DFT results

A substitutional F impurity at the O site (F_O) in monoclinic HfO2 [No. 14] (Wyckoff position 4e, coordinated by 3 Hf and 1 O at an average distance of 2.19 Å) was studied in DFT-HSE06, where its shortest F–Hf separation, defect charge 0 equals 2.18 Å, its distance of the F atom from the lattice site, charge 0 equals 0.06 Å, its shortest F–Hf separation, defect charge -1 equals 2.11 Å and its distance of the F atom from the lattice site, charge -1 equals 0.27 Å.